{"formula": "monoclinic ZrO2", "sg": "P21/c", "case": "F on O's site next to Y on Zr's site, charge -1, spin 1/2, on the O site with 3 Zr at a mean 2.09 Å, about C1 symmetry, nucleus: Zr with 7 O at 2.05 to 2.29 Å, 5.71 Å from the atom with the most spin", "xc": "r²SCAN on HSE06 geometries", "remark": "not checked against measurements", "quadrupole coupling eQVzz/h of ⁹¹Zr [MHz]": -24.5}